crystal & symmetry & system & method & remark & surface energy per unit area [J/m^2] \\
\hline
(112̄0) Ru₂CoCu surface & P6̄m2, hexagonal & 7.8 Å thick & HSEsol & doubtful: it includes the strain energy of another functional's geometry & 2.08 \\
(110) magnesium tin nitride surface & I4̄2d, tetragonal & 8.5 Å thick & HSE06 & - & 1.78 \\
(0001) Ag₃Ga₂ surface & R3̄, rhombohedral & 10.7 Å thick & HISS & doubtful: it includes the strain energy of another functional's geometry & 0.63 \\
(112̄0) MgBiO₃ surface & R3̄, rhombohedral & 11.1 Å thick & r2SCAN & - & 0.88 \\
(112̄0) In₅Te₂SeS₂ surface & R3̄m, rhombohedral & 8.3 Å thick & HSE06 & doubtful: it includes the strain energy of another functional's geometry & 0.15 \\
(001) Au₅Zn₂Al₂ surface & C2/m, monoclinic & 10.4 Å thick & PBEsol & - & 0.78 \\
(110) RhPt₄ surface & I4/m, tetragonal & 8.7 Å thick & PBEsol & - & 2.42 \\
(100) InGaBSb₃ surface & Imm2, orthorhombic & 8.3 Å thick & PET-MAD-S 1.6 (machine-learned potential) & - & 0.51 \\
(100) MgLaNO surface & Pca2₁, orthorhombic & 8.5 Å thick & AM05 & doubtful: it includes the strain energy of another functional's geometry & 0.82 \\
(100) Pd₅Se surface & C2/m, monoclinic & 3.8 Å thick & PBEsol & - & 1.72 \\
La2ScTe2S2 & I4/mmm & (100) surface, 4.8 Å film & LDA & doubtful: it includes the strain energy of another functional's geometry & 0.59 \\
CdHg2SeTe2 & Cmc21 & (100) surface, 6.7 Å film & HISS+SOC & doubtful: it includes the strain energy of another functional's geometry & 0.16 \\
(100) MgPd₈ surface & I4/mmm, tetragonal & 8.2 Å thick & r2SCAN & - & 1.82 \\
(100) Cd₅S₂Se₃ surface & Imm2, orthorhombic & 8.5 Å thick & LDA & doubtful: it includes the strain energy of another functional's geometry & 0.52 \\
(001) MnBiSe₂Br surface & Pnma, orthorhombic & 12.7 Å thick & r2SCAN & not the ground state & 0.34 \\
RhPd3As8 & R-3 & (0001) surface, 10.4 Å film & HSE06 & doubtful: it includes the strain energy of another functional's geometry & 1.26 \\
(100) Rb₄KF₅ surface & I4/mmm, tetragonal & 7.9 Å thick & HSE06 & - & 0.33 \\
(112̄0) VNbCSn surface & P6̄m2, hexagonal & 6.3 Å thick & HSE06 & doubtful: it includes the strain energy of another functional's geometry & 2.07 \\
(101̄0) Zr₃O surface & R3̄c, rhombohedral & 6.5 Å thick & optPBE-vdW & doubtful: it includes the strain energy of another functional's geometry & 1.87 \\
(101̄0) La₃IrSn₃Ge₂ surface & P6̄2m, hexagonal & 13.2 Å thick & PET-OMat-S (machine-learned potential) & doubtful: the cells may differ in a second way, such as a distortion that only some of them made, so their differences needn't come from the stated change & 0.49 \\
YSc2Cu & Cmcm & (110) surface, 8.5 Å film & mBEEF & doubtful: it includes the strain energy of another functional's geometry & 1.35 \\
(100) Rh₂In₂Sn surface & P4/mbm, tetragonal & 3.5 Å thick & r2SCAN & - & 1.28 \\
(112̄0) InSnBr₃ surface & R3c, rhombohedral & 15.9 Å thick & HISS & doubtful: it includes the strain energy of another functional's geometry & 0.06 \\
(101̄0) Hf₃Zr₃GaBi₂ surface & P6̄2m, hexagonal & 13.2 Å thick & HSE06 & doubtful: it includes the strain energy of another functional's geometry & 1.56 \\